Computed values

- ScFe (I4/mcm), (110) facet: GGA-PBEsol γ_surf 1.62 J/m²
- Th5Co2Pd13 (C2/m): r²SCAN ΔEf -0.77 eV/atom
- AcFeNi2 (R-3m): GGA-PBEsol volume 18.1 Å3/atom
- Nb4Mn6NiBe (P-3m1), double counting: fixed, bands: pbesol, kelvin: 600: PBEsol+DMFT at 600 K with a fixed double counting, paramagnetic DMFT gap in the paramagnetic phase 0.0 eV, effective mass enhancement from dynamical mean-field theory 1.35, Sommerfeld constant per formula unit calculated within DMFT 20.0 mJ/(mol K²), DMFT long-time local moment along one axis in the paramagnetic state, maximum over sites 0.36 μ_B, largest single-axis instantaneous local moment from dynamical mean-field theory 2.01 μ_B